Calculated properties

We ran DFT-r2SCAN on triclinic magnesium phosphate (Mg₃(PO₄)₂) [P-1, no. 2] and found that its shear modulus is 55 GPa and its Young's modulus is 140 GPa.
When monoclinic Pb₂Te₃ [C2/c, no. 15] is calculated with DFT-HSE06, the calculated band gap is 0.82 eV.
We ran DFT-HSE06 on orthorhombic CaVO₃ [Pnma, no. 62] and found that its volume is 10.7 Å³ per atom.
We ran DFT-r2SCAN on monoclinic Ca₂TcN₃ [C2/c, no. 15] and found that its formation energy is -0.89 eV per atom.
When a (101) slab of triclinic Pd₁₃B₂ [P-1, no. 2] is calculated with DFT-r2SCAN, the work function is 4.75 eV.
When monoclinic Ba₂₄Sc₂₃AlO₆₀ [Pm, no. 6] is calculated with DFT-r2SCAN, the density is 5.26 g/cm³, the energy above competing phases is 28 meV/atom and the cohesive energy is 6.33 eV/atom.
When a (321) slab of D8m pentatungsten trisilicide is calculated with DFT-r2SCAN, the surface energy is 2.58 J/m².
We ran DFT (LDA) on monoclinic Hf₅TaN₆ [C2/m, no. 12] (compare: mixture) and found that its volume in LDA is 10.98 Å³ per atom and its formation energy in LDA is -1.973 eV per atom.
When cubic LuAg₂Cd [Fm-3m, no. 225] is calculated with DFT-r2SCAN, the shear modulus is 24 GPa and the Young's modulus is 66 GPa.
When BaZnB2O5 [C2] is calculated with DFT-r2SCAN, the density is 4.27 g/cm³, the energy above competing phases is 9 meV/atom and the cohesive energy is 5.96 eV/atom.
We ran r²SCAN (on a learned potential's structures, which DFT didn't relax again where its forces were small, with any size correction from that potential's own relaxations) on trigonal SrPtTeO₆ [P312, no. 149] (remark: here with no correction for the supercell's size) and found that its migration barrier for interstitial Cu along the easiest path is 0.463 eV.
We ran DFT-r2SCAN on orthorhombic V₆MnGe [Pmna, no. 53] and found that its formation energy is -0.23 eV per atom.
When a (10-17) slab of rhombohedral Mg₄Ag₅In [R-3m, no. 166] is calculated with DFT-r2SCAN, the surface energy is 0.93 J/m².
When chalcopyrite MgSnP₂ is calculated with HSE06 with spin-orbit coupling where it matters, at 300 K, the density-of-states mass of the holes in HSE06 is 0.68 mₑ.
We ran r²SCAN+rVV10 on monoclinic Sc₄C₂Br₅ [C2/m, no. 12] and found that its shear modulus is 27 GPa and its Young's modulus is 67 GPa.
We ran r²SCAN+rVV10 on trigonal BiMn₂O₆ [P-31m, no. 162] and found that its bulk modulus is 169 GPa.